Calculated properties

According to HISS, rock-salt CdS in Fm-3m has a calculated band gap of 1.69 eV. As measured, CdS (β) has a band gap of 2.5 eV (single crystal).